Zn2SnO4 (P4122), with 12.5% of Zn replaced by Ta (3.1 × 10^21 cm^-3), neutral impurity under periodic boundary conditions, site surrounded by 6 O, site-symmetry group 1, cell held at the undoped r2SCAN lattice, without spin-orbit coupling by r²SCAN (remark: not checked against measurements; its carriers are neither clearly free nor bound) → calculated second-lowest minority-spin in-gap impurity band, mean energy above the VBM 1.91 eV, calculated E_min − E_VBM of the second-lowest minority-spin in-gap impurity band 1.11 eV, calculated top of the second-lowest minority-spin impurity band in the gap above the valence band edge 2.27 eV, filling of the second-lowest minority-spin impurity band in the gap 100 %, Ta character of the second-lowest minority-spin in-gap impurity band 6 %, neighbor-atom character around Ta of the second-lowest in-gap impurity band in the minority-spin channel 40 %